Calculated properties

crystal	space group	theory	calculated smallest direct gap [eV]
BiLuO3	R3c	DD-RSH-CAM	5.362